DFT results

1. RuGa2 in Fddd: HSE06 + SOC undoped conductivity over relaxation time (600 K) 0.034 ×10¹⁸ per Ω m s, undoped conductivity over relaxation time (900 K) 0.40 ×10¹⁸ per Ω m s
2. Ba<sub>3</sub>AlP<sub>3</sub> in Cmce: r2SCAN + SOC (remark: The undoped crystal's own electrons and holes change the coefficient by 10 μV/K or more up to 10¹⁸ per cm³ at 900 K, and the second set's often at heavier doping and lower temperature too. Those values hang on the gap, and on giving electrons and holes the same relaxation time. r2SCAN usually makes a gap too narrow. HSE06 gives these bands a gap of 1.31 eV) undoped conductivity over relaxation time (a, 600 K) 0.00031 ×10¹⁸ per Ω m s, undoped conductivity over relaxation time (a, 900 K) 0.011 ×10¹⁸ per Ω m s, undoped conductivity over relaxation time (b, 600 K) 0.00076 ×10¹⁸ per Ω m s, undoped conductivity over relaxation time (b, 900 K) 0.029 ×10¹⁸ per Ω m s, undoped conductivity over relaxation time (c, 600 K) 0.00091 ×10¹⁸ per Ω m s, undoped conductivity over relaxation time (c, 900 K) 0.034 ×10¹⁸ per Ω m s
3. 3R-MoSe2 in R3m: HSE06 + SOC undoped conductivity over relaxation time (a, 900 K) 0.0024 ×10¹⁸ per Ω m s, undoped conductivity over relaxation time (c, 900 K) 0.0019 ×10¹⁸ per Ω m s
4. Zr<sub>3</sub>Ni<sub>2</sub>Pd<sub>2</sub>Sb<sub>4</sub> in Pm: r2SCAN + SOC (remark: The undoped crystal's own electrons and holes change the coefficient by 10 μV/K or more up to 10²¹ per cm³ at 300 K, up to 10²¹ at 600 K and up to 10²¹ at 900 K, and the second set's often at heavier doping and lower temperature too. Those values, of which some even have their sign reversed, hang on the overlap, and on giving electrons and holes the same relaxation time. HSE06 gives these bands no gap) undoped conductivity over relaxation time (best conducting, 300 K) 50 ×10¹⁸ per Ω m s, undoped conductivity over relaxation time (best conducting, 600 K) 53 ×10¹⁸ per Ω m s, undoped conductivity over relaxation time (best conducting, 900 K) 56 ×10¹⁸ per Ω m s, undoped conductivity over relaxation time (second, 300 K) 35 ×10¹⁸ per Ω m s, undoped conductivity over relaxation time (second, 600 K) 34 ×10¹⁸ per Ω m s, undoped conductivity over relaxation time (second, 900 K) 33 ×10¹⁸ per Ω m s
5. InGaAlSb<sub>3</sub> in Imm2: r2SCAN + SOC (remark: The undoped crystal's own electrons and holes change the coefficient by 10 μV/K or more up to 10¹⁸ per cm³ at 600 K and up to 10¹⁹ at 900 K, and the second set's often at heavier doping and lower temperature too. Those values, of which some even have their sign reversed, hang on the gap, and on giving electrons and holes the same relaxation time. r2SCAN usually makes a gap too narrow. HSE06 gives these bands a gap of 0.72 eV) undoped conductivity over relaxation time (300 K) 0.00011 ×10¹⁸ per Ω m s, undoped conductivity over relaxation time (600 K) 0.026 ×10¹⁸ per Ω m s, undoped conductivity over relaxation time (900 K) 0.25 ×10¹⁸ per Ω m s
6. Ag<sub>2</sub>GaAlTe<sub>4</sub> in I-4: r2SCAN + SOC undoped conductivity over relaxation time (a, 600 K) 9.2e-05 ×10¹⁸ per Ω m s, undoped conductivity over relaxation time (a, 900 K) 0.0057 ×10¹⁸ per Ω m s, undoped conductivity over relaxation time (c, 600 K) 9.8e-05 ×10¹⁸ per Ω m s, undoped conductivity over relaxation time (c, 900 K) 0.0057 ×10¹⁸ per Ω m s
7. MgB4 in Pnma: r2SCAN + SOC (remark: The undoped crystal's own electrons and holes change the coefficient by 10 μV/K or more up to 10¹⁸ per cm³ at 600 K and up to 10¹⁹ at 900 K, and the second set's often at heavier doping and lower temperature too. Those values hang on the gap, and on giving electrons and holes the same relaxation time. r2SCAN usually makes a gap too narrow. HSE06 gives these bands a gap of 0.67 eV) undoped conductivity over relaxation time (c, 300 K) 0.00038 ×10¹⁸ per Ω m s, undoped conductivity over relaxation time (c, 600 K) 0.070 ×10¹⁸ per Ω m s, undoped conductivity over relaxation time (c, 900 K) 0.49 ×10¹⁸ per Ω m s
8. SrZn2N2 in P-3m1: r2SCAN + SOC (remark: The undoped crystal's own electrons and holes change the coefficient by 10 μV/K or more up to 10¹⁸ per cm³ at 900 K, and the second set's often at heavier doping and lower temperature too. Those values hang on the gap, and on giving electrons and holes the same relaxation time. r2SCAN usually makes a gap too narrow. HSE06 gives these bands a gap of 1.65 eV) undoped conductivity over relaxation time (a, 600 K) 0.00059 ×10¹⁸ per Ω m s, undoped conductivity over relaxation time (a, 900 K) 0.022 ×10¹⁸ per Ω m s, undoped conductivity over relaxation time (c, 600 K) 0.00049 ×10¹⁸ per Ω m s, undoped conductivity over relaxation time (c, 900 K) 0.019 ×10¹⁸ per Ω m s
9. Ca<sub>3</sub>Ga<sub>2</sub>P<sub>4</sub> in C2/c: r2SCAN + SOC undoped conductivity over relaxation time (900 K) 0.0024 ×10¹⁸ per Ω m s
10. C<sub>9</sub>H<sub>9</sub>Br<sub>2</sub>CuN<sub>2</sub> in C2/m: r2SCAN + SOC (remark: The undoped crystal's own electrons and holes change the coefficient by 10 μV/K or more up to 10¹⁹ per cm³ at 300 K, up to 10²¹ at 600 K and up to 10²¹ at 900 K, and the second set's often at heavier doping and lower temperature too. Those values, of which some even have their sign reversed, hang on the gap, and on giving electrons and holes the same relaxation time. r2SCAN usually makes a gap too narrow. HSE06 gives these bands a gap of 1.19 eV; The holes are so heavy that they may hop rather than move in bands, which the calculation assumes) undoped conductivity over relaxation time (best conducting, 300 K) 0.021 ×10¹⁸ per Ω m s, undoped conductivity over relaxation time (best conducting, 600 K) 0.83 ×10¹⁸ per Ω m s, undoped conductivity over relaxation time (best conducting, 900 K) 2.9 ×10¹⁸ per Ω m s, undoped conductivity over relaxation time (second, 300 K) 0.019 ×10¹⁸ per Ω m s, undoped conductivity over relaxation time (second, 600 K) 0.38 ×10¹⁸ per Ω m s, undoped conductivity over relaxation time (second, 900 K) 0.83 ×10¹⁸ per Ω m s
11. alpha-tin(II) oxide in P4/nmm: r2SCAN + SOC (remark: The undoped crystal's own electrons and holes change the coefficient by 10 μV/K or more up to 10²⁰ per cm³ at 300 K, up to 10²⁰ at 600 K and up to 10²⁰ at 900 K, and the second set's often at heavier doping and lower temperature too. Those values, of which some even have their sign reversed, hang on the gap, and on giving electrons and holes the same relaxation time. r2SCAN usually makes a gap too narrow. HSE06 gives these bands a gap of 0.27 eV) undoped conductivity over relaxation time (300 K) 1.1 ×10¹⁸ per Ω m s, undoped conductivity over relaxation time (600 K) 4.0 ×10¹⁸ per Ω m s, undoped conductivity over relaxation time (900 K) 7.7 ×10¹⁸ per Ω m s
12. Ba3Ta2S8 in P2/m: r2SCAN + SOC (remark: The undoped crystal's own electrons and holes change the coefficient by 10 μV/K or more up to 10¹⁸ per cm³ at 900 K, and the second set's often at heavier doping and lower temperature too. Those values hang on the gap, and on giving electrons and holes the same relaxation time. r2SCAN usually makes a gap too narrow. HSE06 gives these bands a gap of 1.36 eV) undoped conductivity over relaxation time (600 K) 0.00047 ×10¹⁸ per Ω m s, undoped conductivity over relaxation time (900 K) 0.016 ×10¹⁸ per Ω m s
13. Rb<sub>2</sub>Ba<sub>3</sub>Cu<sub>2</sub>Sb<sub>2</sub>S<sub>10</sub> in C2/m: r2SCAN + SOC (remark: The undoped crystal's own electrons and holes change the coefficient by 10 μV/K or more up to 10¹⁸ per cm³ at 900 K, and the second set's often at heavier doping and lower temperature too. Those values hang on the gap, and on giving electrons and holes the same relaxation time. r2SCAN usually makes a gap too narrow. HSE06 gives these bands a gap of 2.30 eV) undoped conductivity over relaxation time (best conducting, 900 K) 0.0018 ×10¹⁸ per Ω m s, undoped conductivity over relaxation time (second, 900 K) 0.00058 ×10¹⁸ per Ω m s, undoped conductivity over relaxation time (third, 900 K) 0.00041 ×10¹⁸ per Ω m s
14. Hf2TiS6 in C2/m: HSE06 + SOC undoped conductivity over relaxation time (600 K) 6.2e-05 ×10¹⁸ per Ω m s, undoped conductivity over relaxation time (900 K) 0.0072 ×10¹⁸ per Ω m s
15. Pd2Sb in Cmc21: HSE06 + SOC undoped conductivity over relaxation time (a, 300 K) 250 ×10¹⁸ per Ω m s, undoped conductivity over relaxation time (a, 600 K) 250 ×10¹⁸ per Ω m s, undoped conductivity over relaxation time (a, 900 K) 260 ×10¹⁸ per Ω m s, undoped conductivity over relaxation time (b, 300 K) 190 ×10¹⁸ per Ω m s, undoped conductivity over relaxation time (b, 600 K) 190 ×10¹⁸ per Ω m s, undoped conductivity over relaxation time (b, 900 K) 190 ×10¹⁸ per Ω m s
16. Zr<sub>2</sub>SeS<sub>3</sub> in Pmn2<sub>1</sub>: r2SCAN + SOC (remark: The undoped crystal's own electrons and holes change the coefficient by 10 μV/K or more up to 10¹⁸ per cm³ at 900 K, and the second set's often at heavier doping and lower temperature too. Those values hang on the gap, and on giving electrons and holes the same relaxation time. r2SCAN usually makes a gap too narrow. HSE06 gives these bands a gap of 1.45 eV) undoped conductivity over relaxation time (a, 600 K) 0.00057 ×10¹⁸ per Ω m s, undoped conductivity over relaxation time (a, 900 K) 0.034 ×10¹⁸ per Ω m s, undoped conductivity over relaxation time (b, 600 K) 0.00054 ×10¹⁸ per Ω m s, undoped conductivity over relaxation time (b, 900 K) 0.031 ×10¹⁸ per Ω m s, undoped conductivity over relaxation time (c, 600 K) 0.00033 ×10¹⁸ per Ω m s, undoped conductivity over relaxation time (c, 900 K) 0.017 ×10¹⁸ per Ω m s
17. KSnAs in P6<sub>3</sub>mc: r2SCAN + SOC (remark: The undoped crystal's own electrons and holes change the coefficient by 10 μV/K or more up to 10¹⁸ per cm³ at 900 K, and the second set's often at heavier doping and lower temperature too. Those values hang on the gap, and on giving electrons and holes the same relaxation time. r2SCAN usually makes a gap too narrow. HSE06 gives these bands a gap of 0.87 eV) undoped conductivity over relaxation time (600 K) 0.0038 ×10¹⁸ per Ω m s, undoped conductivity over relaxation time (900 K) 0.077 ×10¹⁸ per Ω m s
18. chalcopyrite-type zinc tin diphosphide: HSE06 + SOC undoped conductivity over relaxation time (900 K) 0.00020 ×10¹⁸ per Ω m s
19. HgCd<sub>2</sub>Te<sub>3</sub> in Cc: HSE06 + SOC undoped conductivity over relaxation time (best conducting, 600 K) 0.0029 ×10¹⁸ per Ω m s, undoped conductivity over relaxation time (best conducting, 900 K) 0.052 ×10¹⁸ per Ω m s, undoped conductivity over relaxation time (second, 600 K) 0.0029 ×10¹⁸ per Ω m s, undoped conductivity over relaxation time (second, 900 K) 0.052 ×10¹⁸ per Ω m s, undoped conductivity over relaxation time (third, 600 K) 0.0029 ×10¹⁸ per Ω m s, undoped conductivity over relaxation time (third, 900 K) 0.052 ×10¹⁸ per Ω m s
20. Sr2ZnSbP in Cmc21: HSE06 + SOC undoped conductivity over relaxation time (a, 300 K) 1.9e-05 ×10¹⁸ per Ω m s, undoped conductivity over relaxation time (a, 600 K) 0.021 ×10¹⁸ per Ω m s, undoped conductivity over relaxation time (a, 900 K) 0.26 ×10¹⁸ per Ω m s, undoped conductivity over relaxation time (b, 300 K) 3.7e-06 ×10¹⁸ per Ω m s, undoped conductivity over relaxation time (b, 600 K) 0.0038 ×10¹⁸ per Ω m s, undoped conductivity over relaxation time (b, 900 K) 0.046 ×10¹⁸ per Ω m s
21. Ca<sub>2</sub>InN in Cmcm: HSE06 + SOC undoped conductivity over relaxation time (300 K) 140 ×10¹⁸ per Ω m s, undoped conductivity over relaxation time (600 K) 140 ×10¹⁸ per Ω m s, undoped conductivity over relaxation time (900 K) 140 ×10¹⁸ per Ω m s
22. Ba<sub>2</sub>Si (dibarium silicide) in Pnma: HSE06 + SOC undoped conductivity over relaxation time (300 K) 0.0021 ×10¹⁸ per Ω m s, undoped conductivity over relaxation time (600 K) 0.13 ×10¹⁸ per Ω m s, undoped conductivity over relaxation time (900 K) 0.66 ×10¹⁸ per Ω m s
23. Ag<sub>2</sub>CdO<sub>4</sub> in I4<sub>1</sub>/amd: r2SCAN + SOC (remark: The undoped crystal's own electrons and holes change the coefficient by 10 μV/K or more up to 10¹⁸ per cm³ at 600 K and up to 10²⁰ at 900 K, and the second set's often at heavier doping and lower temperature too. Those values, of which some even have their sign reversed, hang on the gap, and on giving electrons and holes the same relaxation time. r2SCAN usually makes a gap too narrow. HSE06 gives these bands a gap of 1.99 eV) undoped conductivity over relaxation time (600 K) 0.0087 ×10¹⁸ per Ω m s, undoped conductivity over relaxation time (900 K) 0.21 ×10¹⁸ per Ω m s
24. In<sub>3</sub>AsSe<sub>3</sub> in Pmn2<sub>1</sub>: HSE06 + SOC undoped conductivity over relaxation time (600 K) 0.00028 ×10¹⁸ per Ω m s, undoped conductivity over relaxation time (900 K) 0.013 ×10¹⁸ per Ω m s